Simulation summary

HSE06 hybrid DFT gives Al on Be's site in Na2BeB2O5 in C2/c an ε(+1/0) − E$_{v}$ of 6.00 eV, an E$_{c}$ − ε(+1/0) of 0.76 eV, an ε(0/-1) − E$_{v}$ of 6.19 eV and an E$_{c}$ − ε(0/-1) of 0.57 eV.
HSE06 hybrid DFT gives In on the Ge site in pyrochlore In$_{2}$Ge$_{2}$O$_{7}$ an ε(+1/-1) − E$_{v}$ of 1.27 eV and an E$_{c}$ − ε(+1/-1) of 1.81 eV.
HSE06 hybrid DFT predicts that the H interstitial in Sr$_{2}$CaP$_{2}$ in Ibam has an ε(+1/-1) − E$_{v}$ of 0.92 eV and an E$_{c}$ − ε(+1/-1) of 1.04 eV.
DD-RSH-CAM gives a Mg dopant on an In site in InAlP$_{2}$ in I$\bar{4}$2d an ε(0/-1) − E$_{v}$ of 0.05 eV and an E$_{c}$ − ε(0/-1) of 2.42 eV.
As measured, C (diamond, Fd-3m) has a defect level below the conduction band of 1.7 eV (for N, donor) and a defect level below the conduction band of 1.7 eV (for N, deep donor). r2SCAN with HSE06 band edges predicts that a N substitutional in cubic diamond (C) has an ε(+1/0) − E$_{v}$ of 3.38 eV, an E$_{c}$ − ε(+1/0) of 1.93 eV, an ε(0/-1) − E$_{v}$ of 4.60 eV and an E$_{c}$ − ε(0/-1) of 0.70 eV.
r2SCAN+rVV10 with HSE06 band edges predicts that N on S's site in tetradymite (Bi2Te2S) in R-3m has an ε(0/-1) − E$_{v}$ of 0.00 eV and an E$_{c}$ − ε(0/-1) of 0.78 eV.
PBE0 gives a defect pair of a Ta dopant on a Hf site and a Zr dopant on a Hf site in monoclinic HfO$_{2}$ an ε(+1/0) − E$_{v}$ of 4.95 eV and an ε(0/-1) − E$_{v}$ of 5.56 eV.
DD-RSH-CAM gives the S vacancy in Hg$_{3}$CdS$_{4}$ in I$\bar{4}$2m (remark: further charges may be stable) an ε(+2/+1) − E$_{v}$ of 0.98 eV, an E$_{c}$ − ε(+2/+1) of 0.01 eV, an ε(+1/0) − E$_{v}$ of 0.99 eV and an E$_{c}$ − ε(+1/0) of 0.00 eV.
HSE06 hybrid DFT predicts that a Sn dopant on an In site in InGa$_{2}$N$_{3}$ in Cmc2$_{1}$ has an ε(+1/0) − E$_{v}$ of 2.15 eV and an E$_{c}$ − ε(+1/0) of 0.02 eV.
r2SCAN with HSE06 band edges gives Mg on Al's site in GaAlN2 in I-42d (remark: further charges may be stable) an ε(0/-1) − E$_{v}$ of 0.83 eV and an E$_{c}$ − ε(0/-1) of 3.40 eV.
HSE06 hybrid DFT gives the S vacancy in InS in Pnnm an ε(+2/0) − E$_{v}$ of 1.23 eV, an E$_{c}$ − ε(+2/0) of 0.97 eV, an ε(0/-1) − E$_{v}$ of 1.77 eV, an E$_{c}$ − ε(0/-1) of 0.43 eV, an ε(-1/-2) − E$_{v}$ of 1.96 eV and an E$_{c}$ − ε(-1/-2) of 0.24 eV.
In the lab, Si (Fd-3m) shows a defect level above the valence band of 0.31 eV (for Co, donor, assigned to interstitial Co, site assignment unconfirmed). HSE06 hybrid DFT predicts that the Co interstitial in c-Si has an ε(+1/0) − E$_{v}$ of 1.09 eV and an E$_{c}$ − ε(+1/0) of 0.05 eV.
DD-RSH-CAM predicts that a Li dopant on a Zn site in Mg$_{2}$HgZnSe$_{4}$ in I$\bar{4}$2m has an ε(+1/-1) − E$_{v}$ of 0.87 eV and an E$_{c}$ − ε(+1/-1) of 1.89 eV.
HSE06 hybrid DFT predicts that Li on Mg's site in MgSnO3 in R3c (remark: further charges may be stable) has an ε(0/-1) − E$_{v}$ of 0.94 eV and an E$_{c}$ − ε(0/-1) of 3.20 eV.
HSE06 hybrid DFT gives P on S's site in InSiS3 in C2/m (site 4i at 0.31 0 0.11) an ε(+3/+1) − E$_{v}$ of 0.18 eV, an E$_{c}$ − ε(+3/+1) of 2.11 eV, an ε(+1/-1) − E$_{v}$ of 0.99 eV and an E$_{c}$ − ε(+1/-1) of 1.30 eV.
PBE0 predicts that a defect pair of a Zr dopant on a Si site and the Li interstitial in low quartz (SiO$_{2}$) has an ε(+1/0) − E$_{v}$ of 6.55 eV.